[r2SCAN] B at the Ru(0001)/Ti(0001) coincidence interface, one solute atom per 1.01 nm², matched at 16:13 surface cells, rotated by 13.9°, Ti strained by 2.2% and 2.2% (remark: not checked against measurements; an idealized interface, with no sites tried inside the Ti): E_seg,min (from a bulk Ru interstitial site, negative if bound) = -1.60 eV
[DD-PBE0] interstitial H in amorphous Sn-Zn oxide (Sn:Zn = 2:1), mean over sites (remark: a learned potential made the glass; not checked against measurements; in r2SCAN it would probably ionise first at most sites; a larger cell would probably lower r2SCAN's barrier at some sites): lowest Em for one H jump from metal to metal, charge -1 = 0.84 eV
[optB86b-vdW] bilayer of H-WSTe (S-W-Te from the bottom) in AbA CbC stacking, sites lettered from the bottom, anions in capitals (remark: not checked against measurements): out-of-plane potential difference (top minus bottom, in vacuum) = 2544.1 mV, interlayer shear phonon frequency with the layers treated as rigid = 9.9 cm⁻¹, rigid-layer breathing mode frequency = 23.5 cm⁻¹
[HSE06] monoclinic HfO2, substitutional Ca on the Hf site adjacent to the O vacancy (CaHf–VO), charge -1, spin 1/2, on the O site with 3 Hf at a mean 2.08 Å, about C1 symmetry, nucleus: Hf with 7 O at 2.04 to 2.25 Å, 3.38 Å from the atom with the most spin (remark: hardly checked against measurements for such a metal; the orbital term is left out, and may be large; the isotropic part lacks core polarization): isotropic hyperfine coupling constant of ¹⁷⁷Hf = 17.9 MHz, axial part (A∥ − A_iso)/2 of the ¹⁷⁷Hf hyperfine tensor = 0.47 MHz